crystal  space group  theory  remark  formation energy [eV/atom]
MoRuSiGe  Pmm2  GGA-PBEsol  doubtful: it includes the strain energy of another functional's geometry  -0.26